DFT results

Al2BaTe4 (I422) by r2SCAN+rVV10 => m*_DOS (electrons) 0.32 mₑ, effective DOS Nc (T = 300 K) 4.5e+18 cm^-3, spacing of the two lowest CBs 1.25 eV, effective mass of holes 0.70 mₑ, m*_DOS,h 1.0 mₑ, effective density of states for holes at T = 300 K 2.6e+19 cm^-3
Pt4Rh3Mn2 (C2/m) by r2SCAN => shortest Mn–Rh bond length 2.69 Å, shortest Rh–Pt bond length 2.72 Å, minimum Pt–Pt interatomic distance 2.73 Å